DFT results

Crystal; Case; Theory; Remark; Acid ionization constant (pK_a) at 25 °C
the aqueous equilibrium [PdCl(H2O)3]⁺ ⇌ [PdCl(OH)(H2O)2] + H⁺; -; DLPNO-CCSD(T)/CBS//B3LYP-D4 plus ωB97M-V/SMD solvation with no outer waters and a literature proton hydration energy; "the same calculation in ωB97M-V/SMD missed its lab check; the method's mean absolute error on like measurements is 4.4 log units"; 1.5
the aqueous equilibrium [WO2(C2H4O2)(OH)2(H2O)] ⇌ [WO2(C2H3O2)(OH)2(H2O)]⁻ + H⁺; ligand, in any protonation state: acetate; r²SCAN-D4/SMD//B3LYP-D4 with no outer waters and a literature proton hydration energy; "the same calculation in ωB97M-V/SMD missed its lab check; the method's mean absolute error on like measurements is 4.0 log units"; 1.6
aqueous protolytic equilibrium [Mn(H2O)6]²⁺ ⇄ [Mn(OH)(H2O)5]⁺ + H⁺; -; PBE0-D3(BJ)/SMD//B3LYP-D4 with no outer waters and a literature proton hydration energy; "the same calculation in ωB97M-V/SMD missed its lab check; the method's mean absolute error on like measurements is 4.1 log units"; 11.0
the aqueous equilibrium [HfF(OH)3(H2O)3] ⇌ [HfF(OH)4(H2O)2]⁻ + H⁺; -; r²SCAN-D4/SMD//B3LYP-D4 with 12 explicit outer waters; "the same calculation in ωB97M-V/SMD missed its lab check; the method's mean absolute error on like measurements is 2.6 log units"; 7.7
formation of [TiCl(OH)4]⁻ from aqueous [TiCl(OH)3(H2O)2] with release of H2O and H⁺; -; DLPNO-CCSD(T)/CBS//B3LYP-D4 plus ωB97M-V/SMD solvation with no outer waters and a literature proton hydration energy; "the same calculation in ωB97M-V/SMD missed its lab check; the method's mean absolute error on like measurements is 4.4 log units"; 4.2
reaction [Cu(C5H7O2)(H2O)](aq) ⇌ [Cu(C5H7O2)(OH)]⁻(aq) + H⁺(aq); ligand, in any protonation state: acetylacetonate; r²SCAN-D4/SMD//B3LYP-D4 with 12 explicit outer waters; "the same calculation in ωB97M-V/SMD missed its lab check; the method's mean absolute error on like measurements is 2.6 log units"; 7.7
reaction [Nb(C6H6O7)(OH)3](aq) ⇌ [Nb(C6H5O7)(OH)3]⁻(aq) + H⁺(aq); ligand, in any protonation state: citrate; ωB97M-V/C-PCM//B3LYP-D4 with no outer waters and a literature proton hydration energy; the same calculation in ωB97M-V/SMD missed its lab check; -3.8
reaction [Sb(C6H4O2)(OH)(H2O)](aq) ⇌ [Sb(C6H4O2)(OH)2]⁻(aq) + H⁺(aq); ligand, in any protonation state: catecholate; ωB97M-V/SMD//B3LYP-D4 with 12 explicit outer waters plus a DLPNO-CCSD(T) correction found without them; "the same calculation in ωB97M-V/SMD missed its lab check; the method's mean absolute error on like measurements is 1.9 log units"; 6.9
H⁺ release by C6H10NO6⁺ in water to form its conjugate base C6H9NO6; ligand, in any protonation state: nitrilotriacetate; DLPNO-CCSD(T)/CBS//B3LYP-D4 plus ωB97M-V/SMD solvation with no outer waters and a literature proton hydration energy; "the same calculation in ωB97M-V/SMD missed its lab check; the method's mean absolute error on like measurements is 3.2 log units"; 1.4
H⁺ release by C7H6NO4⁺ in water to form its conjugate base C7H5NO4; ligand, in any protonation state: dipicolinate; PBE0-D3(BJ)/SMD//B3LYP-D4 with 12 explicit outer waters; the method's mean absolute error on like measurements is 1.6 log units; -0.8
the aqueous equilibrium [WO(C6H4O2)(OH)2(H2O)] ⇌ [WO2(C6H4O2)(OH)(H2O)]⁻ + H⁺; ligand, in any protonation state: catecholate; r²SCAN-D4/SMD//B3LYP-D4 with no outer waters and a literature proton hydration energy; "the same calculation in ωB97M-V/SMD missed its lab check; the method's mean absolute error on like measurements is 4.0 log units"; 0.9
the aqueous equilibrium [Cd(OH)2(H2O)3] ⇌ [Cd(OH)3(H2O)]⁻ + H2O + H⁺; -; ωB97M-V/C-PCM//B3LYP-D4 with no outer waters and a literature proton hydration energy; the same calculation in ωB97M-V/SMD missed its lab check; 14.4